DFT results

According to r2SCAN+rVV10, an O vacancy near the interface of a-SiO2 on ML MoS2 (layer: amorphous SiO2, distance from interface 1: 4.1 Å, bonded atoms: 2 Si) (remark: one site in one model; one charge is only metastable; the same calculation in HSE06 missed its lab check) has a CTL (+1/0) referenced to the VBM of single-layer MoS2 of -2.00 eV.

At the DD-PBE0 on HSE06 geometries level, Si on Al's site next to Y on Al's site in wurtzite AlN in P63mc (charge 0, spin 1/2, about C1 symmetry, nucleus: Al with 4 N at 1.88 to 1.90 Å, 5.28 Å from the atom with the most spin) shows a ²⁷Al quadrupolar coupling constant of 2.15 MHz and a Voronoi atomic spin population ρ of 0.007 electrons.